Computed values

tetragonal YMn2Si2 (I4/mmm) | PBEsol (remark: without LO-TO splitting) | top optical phonon: 403 cm-1
trigonal TaTiMoS6 (P3m1) | r2SCAN+D3(BJ) (remark: without LO-TO splitting) | top optical phonon: 449 cm-1
orthorhombic InAl3P3As (Pmm2) | PET-OMAD-S (machine-learned potential) (remark: without LO-TO splitting) | top optical phonon: 437 cm-1
trigonal ZnSnSe (P3m1) | LDA (remark: without LO-TO splitting) | top optical phonon: 161 cm-1
rhombohedral Ga6AlP5As2 (R3m) | r²SCAN (remark: without LO-TO splitting) | top optical phonon: 451 cm-1
orthorhombic Ru3WO8 (Immm) | PBEsol (remark: without LO-TO splitting) | top optical phonon: 776 cm-1
trigonal Nb3Al3Si2C4 (P-3m1) | PET-OMat-S (machine-learned potential) (remark: without LO-TO splitting) | top optical phonon: 701 cm-1
hexagonal Cs2AgAuTe2 (P-6m2), +0.5% axial strain in the [0001] direction | PBEsol (remark: without LO-TO splitting) | top optical phonon: 145 cm-1
HfTaSi (Ima2), on the lattice of HfZrSi | PET-OMat-S (machine-learned potential) (remark: without LO-TO splitting) | top optical phonon: 334 cm-1
monoclinic ordered PbSe0.8Te0.2 (C2/m), [001] axis strained by +1.5%, remaining dimensions unchanged | PBEsol (remark: without LO-TO splitting) | top optical phonon: 131 cm-1
monoclinic Sn2Ge2S3Se (Cm), +2% biaxial strain in (001), no Poisson relaxation | PET-OMat-S (machine-learned potential) (remark: without LO-TO splitting) | top optical phonon: 237 cm-1
cubic TaVMoRu (F-43m) | HSE06 (remark: without LO-TO splitting) | top optical phonon: 252 cm-1